Simulation summary

LaCuAuGaGe (#115), 2/2 superlattice; hybrid DFT (HSE06); DOS within ~0.4 eV of EF 0.318 states/eV per atom
OsRuN4 (#31), 2/2 superlattice; DFT (r2SCAN); DOS within ~0.4 eV of EF 0.399 states/eV per atom; GH 209.3 GPa; VRH Young's modulus 523.0 GPa; Poisson's ratio (Voigt–Reuss–Hill average) 0.249; isotropic aggregate VP 7.666 km s⁻¹; isotropic aggregate VS 4.429 km s⁻¹
TaNbGaC (#7), 2/2 superlattice; vdW-DF3-opt1; DOS within ~0.4 eV of EF 0.345 states/eV per atom
Hf3Zr3PtPd (#146), 1/1 superlattice; HSE12s; DOS within ~0.4 eV of EF 0.852 states/eV per atom
PtSi2 (#225); hybrid DFT (HSE06); DOS within ~0.4 eV of EF 0.215 states/eV per atom
Ti6NiPt (#200), 1/1 superlattice; v2-sregTM; DOS within ~0.4 eV of EF 1.262 states/eV per atom
Co2Ag (I4/mmm); WC; DOS within ~0.4 eV of EF 0.905 states/eV per atom; spin polarization near the Fermi level -61.39 %; maximum local spin moment 1.645 μ_B; E_MCA (positive: easy axis, negative: easy plane) -0.046 meV atom⁻¹; magnetocrystalline anisotropy energy per unit volume (positive values favor an easy axis) -0.573 MJ/m³; orbital part of the moment on the most strongly magnetic element 0.080 μ_B
β-NiGa; DFT (LDA); DOS within ~0.4 eV of EF 0.437 states/eV per atom
CaFe2Ni3 (#191); DFT (r2SCAN); DOS within ~0.4 eV of EF 0.516 states/eV per atom; spin polarization near the Fermi level -51.91 %; maximum local spin moment 2.981 μ_B
BaCa2Zn2CdIn (R3m), 1 + 1 superlattice; rev-vdW-DF2; DOS within ~0.4 eV of EF 0.655 states/eV per atom
Ti2Sb (#194); TPSS; DOS within ~0.4 eV of EF 1.129 states/eV per atom
Zr2Sn2S5Se2Te (P3m1), 2 + 2 superlattice; rev-vdW-DF2; DOS within ~0.4 eV of EF 0.223 states/eV per atom
Heusler TaCo2Al; hybrid DFT (HSE06); DOS within ~0.4 eV of EF 0.212 states/eV per atom; spin polarization near the Fermi level 41.14 %; GH 127.2 GPa; VRH Young's modulus 314.0 GPa; elastic tensor component C11 321.5 GPa; elastic tensor component C12 134.5 GPa
Co2PtPdCuSi (#115), 2/2 superlattice; DFT (r2SCAN); DOS within ~0.4 eV of EF 0.660 states/eV per atom; spin polarization near the Fermi level -57.45 %; maximum local spin moment 2.176 μ_B
Ta3Te (#223); WC; DOS within ~0.4 eV of EF 0.520 states/eV per atom
Fe2Pd3Au (#65); DFT (PBEsol); DOS within ~0.4 eV of EF 0.828 states/eV per atom; spin polarization near the Fermi level -60.84 %; maximum local spin moment 3.006 μ_B
MgHfZrPd (#99); SCAN; DOS within ~0.4 eV of EF 0.546 states/eV per atom
Mo2Pd3Au3 (Pmmm), 1 + 1 superlattice; DFT (r2SCAN); DOS within ~0.4 eV of EF 1.090 states/eV per atom
ordered Ga0.5Al0.25In0.25O (#166), 1/1 superlattice; mBEEF; DOS within ~0.4 eV of EF 0.072 states/eV per atom
LuNiAl2 (#63); vdW-DF-C09; DOS within ~0.4 eV of EF 0.425 states/eV per atom
TaNbGa (I4mm); DFT (r2SCAN); DOS within ~0.4 eV of EF 0.788 states/eV per atom
NaPoS2 (#141); MS2; DOS within ~0.4 eV of EF 0.212 states/eV per atom
Ag2AsPSe2 (#31), 2/2 superlattice; TASK (remark: doubtful: the average over energy may be far from the value at the Fermi level itself, and can even change the other way); DOS within ~0.4 eV of EF 0.111 states/eV per atom
YLuNi4Sb2 (P-6m2), 1 + 1 superlattice; SCAN; DOS within ~0.4 eV of EF 0.584 states/eV per atom